cadmium orthogermanate [I-42m] / r²SCAN+D3(BJ)-ATM (remark: without LO-TO splitting) / highest zone-center phonon frequency: 752 cm-1
MoPt2-type Pt2V, -0.75% biaxial strain in the (010) plane / GGA-PBEsol (remark: without LO-TO splitting) / highest zone-center phonon frequency: 235 cm-1
AsCTi2 [P63/mmc] / BEEF-vdW / density of states within about 0.2 eV of the Fermi level: 0.626 states/eV per atom
Al2BiSbTe4 [P2/m], at 1 GPa / LDA (remark: without LO-TO splitting) / highest zone-center phonon frequency: 255 cm-1
Mg3MoO6 [R3] / PET-OMat-S (machine-learned potential) / volume: 10.8 Å³/atom
GaMgP [P4/nmm] / r²SCAN+rVV10 / formation energy: -0.40 eV/atom
GaAlBP3 [P3m1] / GGA-PBEsol / formation energy: -0.24 eV/atom
ordered CdS0.2Se0.8 [I-4] / HSE / computed band gap: 1.61 eV
Cu2ZnI4 [I-42m], +2% uniaxial strain along [100], other dimensions held / GGA-PBEsol / lowest optical phonon at the zone centre (negative if imaginary): 49.72 cm⁻¹ / mean electronic relative permittivity: 5.738 / long-wavelength refractive index (mean over directions): 2.395
h-boron nitride, +3.6% uniaxial strain along [1-100], other dimensions held / LDA / energy relative to the unstrained cell: 30.93 meV/atom / uniaxial stress, positive in tension: 31.64 GPa
CdRhPdZn [F-43m] / optB88-vdW / formation energy: -0.32 eV/atom
GeNaSb [P63mc], +2% biaxial strain in the (0001) plane / vdW-DF-cx / energy relative to the unstrained cell: 3.545 meV/atom / mean in-plane stress, positive in tension: 1.008 GPa
AlInPSb [P2221] / HSEsol / mean electron effective mass: 0.15 m_e
CsYHgF6 [P312] / r²SCAN / volume: 22.4 Å³/atom
NbS4Sc [P2/c] / GGA-PBEsol / volume: 20.4 Å³/atom
B2 MnNi [Pm-3m], +4.5% uniaxial strain along [111], other dimensions held / HISS / net magnetic moment: 2.50 μB/atom
TiZrSn2As2 [P4mm] / HSE / formation energy: -0.44 eV/atom
Co2Sb2TiV [P-4m2] / TM / net magnetic moment: 0.17 μB/atom
ordered Mg0.5Zn0.5Se [P-4m2], at 1 GPa / LC-ωPBE / computed smallest direct gap: 7.597 eV
C2Nb4PZn [P-6m2] / MACE-MPA-0 (machine-learned potential) (remark: without LO-TO splitting) / highest zone-center phonon frequency: 522 cm-1
CaLi2Sb2Sr [P-3m1] / QSGW / computed smallest direct gap: 2.211 eV
HfTaNbC2 [Imm2], -2% biaxial strain in the (001) plane / r²SCAN / volume: 13.4 Å³/atom
LaCu2Al3 [P6/mmm] / LDA+SOC / density of states within about 0.2 eV of the Fermi level: 0.319 states/eV per atom
NiSi2 [Fm-3m], +4.5% shear strain between [110] and [001] / GFN1-xTB (tight binding) / energy relative to the unstrained cell: 2.313 meV/atom / shear stress: 0.830 GPa